harmonic transition-state theory on r2SCAN+rVV10//rev-vdW-DF2 run on elementary step SiBr₂* → SiBr* + Br* on the Si-terminated (101̄2) surface of NbSi₂ at a preadsorbed Si coverage of 15.6 nm⁻², 1.53 nm² of surface per periodic cell (remark: the same calculation in rev-vdW-DF2 missed its lab check on clean surfaces' barriers; the layer has a lower arrangement that the search missed; the surface itself rearranges; the layer is metastable) finished: log10 γ at 300 °C, γ = reaction probability per gas-surface collision = 0.0
ωB97M-V/SMD//B3LYP-D4 run on aqueous cleavage of the Si-Sb bond of SiH2(OH)-SbH2 (a cluster model of antimony-doped silicon) by acid hydrolysis with H3O⁺, 3 additional explicit water molecules, 1 M etchant, associative mechanism (remark: this method missed its lab check; probably too high, as the hydronium must stay beside the bond) finished: gas-phase electronic energy term in the Gibbs free energy barrier ΔG‡ at 25 °C = 36.0 kJ/mol, continuum solvation contribution to the Gibbs energy of activation at 25 °C = 21.1 kJ/mol, vibrational zero-point term in the activation Gibbs energy at T = 25 °C = -1.6 kJ/mol, finite-temperature enthalpy correction to the Gibbs free energy barrier (without ZPVE) at 25 °C = -3.3 kJ/mol, entropic contribution (−TΔS‡) to the Gibbs free energy of activation at 25 °C = 58.5 kJ/mol
HSE run on BN (F-43m), Ni migration by the interstitial mechanism, path: the lowest for long-range travel, charge 0 (remark: not checked against measurements) finished: migration energy barrier = 1.22 eV, activation volume for migration (positive when the barrier increases with pressure) = -0.3 Å3, biaxial strain sensitivity of the activation energy for migration, (001) plane, tension positive, signed minimum over orientations = 5 meV/%, rate of change of the diffusion barrier with equibiaxial tensile strain in the (001) plane, highest value over orientations = 16 meV/%, minimum strain derivative of the migration barrier over orientations, uniaxial stress along [110] (tensile strain positive) = -147 meV/%, largest (most positive) strain coefficient of the migration energy among orientations, under uniaxial tension along [110] = 151 meV/%
rev-vdW-DF2 run on CH₃CH₂I on I-precovered Ru(0001) (4.9 I/nm²), 1.02 nm² of surface per periodic cell finished: smallest bond length between I of the adsorbate and Ru of the surface = 2.77 Å, longest carbon-hydrogen bond length in the adsorbate = 1.10 Å, r(C–C) within the adsorbate = 1.51 Å, d(C–I) in the adsorbate = 2.22 Å
HSE run on zinc-blende GaP (F-43m), Mg on Ga's site next to Te on P's site, in its lowest form at each charge (remark: not checked against measurements) finished: change in defect formation energy at -1.5% volumetric strain under hydrostatic deformation, charge state 0 = 175 meV, change in defect formation energy at +1.5% volumetric strain under hydrostatic deformation, charge state 0 = -171 meV, ΔEf at -2% biaxial strain in the (001) plane, lowest-energy defect orientation, q = 0 = 257 meV, ΔEf at +2% biaxial strain in the (001) plane, lowest-energy defect orientation, q = 0 = -270 meV, change in defect formation energy at -1% strain under uniaxial stress along [110] for charge state 0, most favorable orientation = 54 meV, change in defect formation energy at +1% strain under uniaxial stress along [110] for charge state 0, most favorable orientation = -75 meV
RPBE//rev-vdW-DF2 run on dissociation of adsorbed WF₆ into WF₅* and F* on Si-terminated WSi₂(112) (tetragonal phase) bearing 3.2 N(CH₃)₂ per nm², 1.24 nm² of surface per periodic cell (remark: the reactant is unbound in this method, so this means little) finished: forward activation barrier from the adsorbed reactant = 0.56 eV
r²SCAN run on AlSc (No. 221), silicon incorporated on the aluminum sublattice (remark: not checked against measurements) finished: Si impurity formation energy, referenced to bulk Si and bulk Al = 0.11 eV
HSE06 ΔSCF on r2SCAN geometries run on monoclinic hafnium oxide, interstitial tantalum, charge +3, atom: Ta with 7 O at 2.03 to 2.35 Å and 1 Hf at 2.52 Å, part of the defect (remark: such values missed their lab check, which had only other elements; the ground state's spin is unsure; the frozen core may make Ta's shifts 10 to 20% too large) finished: Ta 4f core-level binding energy shift relative to substitutional Ta on the Hf site in charge state +1 = -2.33 eV
ωB97M-V/SMD//B3LYP-D4 run on the aqueous cleavage of the Si-N bond of Si(NH2)(OH)2-N(SiH3)2 (a cluster model of silicon nitride) by HF2⁻ with NH4⁺, 3 further explicit waters, etchant at 1 mol/L, its parts already together, associative path (remark: this method missed its lab check) finished: G_rel of the 3rd intermediate (adduct, T = 25 °C, zero at isolated reactants) = -14.3 kJ/mol, fourth transition-state free energy with respect to infinitely separated reactants (silicon–nitrogen bond cleavage, 25 °C) = -7.3 kJ/mol, ΔG of the product complex vs. separated reactants (25 °C) = -48.3 kJ/mol
HSE06-D3(BJ)//r2SCAN+rVV10 with a ωB97M-V cluster correction run on β-Si3N4(0001) with 6.0 NH2 and 6.0 NH per nm², reaction N-H* + Ti(OMe)4 → N-Ti(OMe)3* + MeOH (first ligand exchange), 1.50 nm² cell (remark: not checked against measurements) finished: energy change on reactant adsorption (adsorbed minus separated) = -0.97 eV, energy of the separated products relative to the separated reactants = -0.09 eV, reaction energy ΔEr before product desorption, referenced to the separated reactants = -0.61 eV, ΔE_des (gaseous product) = 0.52 eV
dielectric-dependent r2SCAN hybrid on r2SCAN geometries run on GaN (gallium nitride) (No. 186), Ga-site Li at an a-type TED, Burgers vector 1/3⟨11-20⟩, line along [0001], glide plane (1-100), core structure: 8 ring, one defect per 10.4 Å of line (remark: the same calculation in r2SCAN missed its lab check in Si; the clean core has a lower form, which was corrected for) finished: binding energy to the dislocation in charge state -2 (positive = attractive) = 1.65 eV
ωB97M-V//r2SCAN+rVV10 run on 6-coordinate surface site on α-AlF₃(011̄2), ligand transfer F* + Al(C2H5)3 → C2H5* + AlF(C2H5)2, which hands C2H5 to a top Al atom (originally bonded to 6 F), simulation cell with a 1.92 nm² cross-section parallel to the surface (remark: not checked against measurements) finished: energy of adsorption before the reaction step (negative if bound) = -1.92 eV, ΔE from separated reactants to adsorbed products, prior to desorption = -1.50 eV, ΔE (separated reactants → separated products, most stable surface structure found) = -0.11 eV
optB88-vdW on rev-vdW-DF2 geometries run on unmodified nickel (111), ordered monolayer of the phosphonic acid C6H7O3P (R-PO(OH)2 → RPO3H* + ½ H2, R = phenyl), 3.85 molecules/nm², 2 per cell (remark: this kind of calculation missed its lab check; such changes were mostly too negative; noisy by about 0.05 eV) finished: Φ_coated − Φ_uncoated = -1.81 eV
r²SCAN run on amorphous In-Ga oxide (In:Ga = 2:1), O atom (neighbours Ga at 1.83 Å (which has 4 O), In at 2.10 Å (6 O), In at 2.40 Å (5 O); 2.37 Å from the defect) at interstitial H (charge -1; as H on metal; nearest metals In at 1.9 Å, In at 2.0 Å, In at 2.3 Å, Ga at 3.2 Å and In at 3.3 Å) (remark: not checked against measurements; a learned potential made the glass; usually not the lowest form at this charge; without the cell's charged background, about 0.2 eV higher per unit of positive charge; with the core hole its sign may differ) finished: initial-state O 1s core-level shift (CLS) from the mean O binding energy in the defect-free film = -0.65 eV, O 1s BE shift (initial state only, same atom, defective minus pristine) = -0.96 eV
HSE06 on r2SCAN geometries run on a-InZnO (In:Zn = 1:3), Zn atom (bonded to 4 O; 3.43 Å from the defect) at an O vacancy holding one H (charge -1; as H on metal; the missing O was bonded to 2 In and 2 Zn; nearest metals Zn at 1.9 Å, In at 1.9 Å, Zn at 2.1 Å, In at 2.4 Å and Zn at 2.7 Å) (remark: such values missed their lab check; a learned potential made the glass; it may ionize in a larger cell; metals trap two of the electrons, and in HSE06 such forms are almost never as stable as charge +1) finished: QCC C_Q for Zn-67 = -33.7 MHz
rev-vdW-DF2 run on Ni on Pt's site beside a vacancy of Se in free-standing monolayer 1T-PtSe2 (remark: depends on the cell's size; not checked against measurements) finished: association energy (energy cost of separating the pair) for neutral defects = 0.23 eV
r²SCAN run on amorphous multicomponent oxide with In, Ga and Zn cations in a mole ratio of 5:1:6, O atom (bonded to 2 In, 1 Ga and 1 Zn; 2.86 Å from the defect) at an O vacancy holding one H (charge +1; as H on metal; the missing O was bonded to 3 In and 1 Ga; nearest metals Ga at 1.7 Å, In at 2.4 Å, In at 2.4 Å, In at 2.8 Å and Zn at 3.5 Å) (remark: such values missed their lab check; a learned potential made the glass; the sign means little, as η is near 1) finished: electric quadrupole coupling constant C_Q of the O-17 nucleus = 2.68 MHz, asymmetry ηQ of the quadrupole coupling tensor = 0.90
HSE06 on r2SCAN geometries run on a-InZnO (In:Zn = 1:2), Zn atom (bonded to 5 O; to 4 O without the defect; 2.49 Å from the defect) at interstitial H (charge -1; as a hydroxyl; nearest metals Zn at 2.4 Å, Zn at 2.5 Å, Zn at 2.5 Å, Zn at 2.5 Å and In at 3.1 Å) (remark: such values missed their lab check; a learned potential made the glass; it may ionize in a larger cell; metals trap two of the electrons, and in HSE06 such forms are almost never as stable as charge +1; includes a lasting rearrangement of the glass) finished: QCC C_Q for Zn-67 = -18.6 MHz
HSE06 at r2SCAN's lattice run on wurtzite aluminum nitride, aluminum self-interstitial, charge state +3, Cs symmetry finished: d_min(Al–N) at the defect = 1.824 Å
r2SCAN+rVV10 run on (101) face of α-cristobalite (SiO₂) bearing 4.9 single silanols (≡Si–OH) per square nanometre, reaction O-SiHCl(OH)* + H2O → O-SiH(OH)2* + HCl (co-reactant's ligand exchange; following O-H* + SiHCl3 → O-SiHCl2* + HCl and then O-SiHCl2* + H2O → O-SiHCl(OH)* + HCl; the grafted Si is bonded to one O of the surface), calculated in a cell of 1.63 square nanometers finished: ZPE correction to the activation energy relative to the adsorbed state = 0.03 eV, vibrational zero-point contribution to the saddle-point energy relative to the reactants at infinite separation = 0.14 eV, zero-point energy correction to the adsorption energy before reaction = 0.11 eV, vibrational zero-point energy of the separated products relative to the separated reactants = -0.04 eV
transition-state theory on HSE06//r2SCAN+rVV10 run on one Ir adatom on monolayer MoS₂ stretched biaxially by 3% (remark: the same calculation in r2SCAN+rVV10 missed its lab check on barriers; the prefactor is assumed, and may be tenfold off) finished: surface-diffusion hop rate per path, lowest-barrier direction, 25 °C = 81 s⁻¹, surface-diffusion hop rate per path, lowest-barrier direction, 100 °C = 16000 s⁻¹, surface-diffusion hop rate per path, lowest-barrier direction, 250 °C = 6.8e+06 s⁻¹, surface-diffusion hop rate per path, lowest-barrier direction, 400 °C = 2.1e+08 s⁻¹
rev-vdW-DF2//r2SCAN+rVV10 run on Ge(100)-(2×1) with singly H-capped dimer atoms and 18.8 O/nm² adsorbed, simulation cell with a 1.28 nm² cross-section parallel to the surface (remark: a rebuilt layer, which a real surface needn't reach; r2SCAN+rVV10 missed its lab check on level shifts) finished: ΔV_vac relative to the unmodified surface, referenced to the bulk-like potential in the slab interior = 1.64 eV
HSE run on C-type yttrium oxide, hafnium–hydrogen complex (Hf_{Y}–Hᵢ), charge +1, spin 1/2, on the Y site with 6 O at a mean 2.28 Å, about C1 symmetry, nucleus: O with 4 Y at 2.26 to 2.33 Å and 1 H at 2.48 Å, 2.48 Å from the atom with the most spin (remark: this charge is never the stable one) finished: spin-up minus spin-down p occupation in the atom's PAW sphere = 0.049 electrons
DD-r2SCAN run on 3C-SiC (F-43m), Ag on Si's site, net spin 2 μB at charge -1 and 1 μB at charge -2 (remark: the spin is unsure; from an extrapolated curve; such barriers missed their lab check, and real ones can be far lower) finished: classical electron capture barrier at charge -1 from the configuration coordinate diagram = 0.01 eV